Calculated properties

According to DFT (r2SCAN), Zn3Hg3S4Te2 (P3m1) has an average volume per atom of 25.6 A^3/atom.